Computed values

We ran HSE06 hybrid DFT on a pair made of a Ga substitutional and a S substitutional in α-Ge and found that its trap level Et − Ev (0/+) is 0.57 eV, its trap depth Ec − Et (0/+) is 0.18 eV, its trap level Et − Ev (-/0) is 0.66 eV and its trap depth Ec − Et (-/0) is 0.09 eV.
We ran r2SCAN with HSE06 band edges on a vanadium atom occupying a Sn lattice site in inverse spinel Mg2SnO4 (No. 74) and found that its emission FWHM at room temperature for electron capture in charge state +1 is 0.64 eV.
When the (110) surface of CsCl-type RuSi (Pm-3m) (ending in RuSi over RuSi) is calculated with r2SCAN meta-GGA, the out-of-plane displacement of outer silicon atoms (positive away from the slab centre) is 0.04 Å and the out-of-plane displacement of outer ruthenium atoms (positive away from the slab centre) is -0.10 Å.
We ran r2SCAN meta-GGA on Ba6Mg7F26 (No. 71) and found that its calculated band gap is 8.07 eV.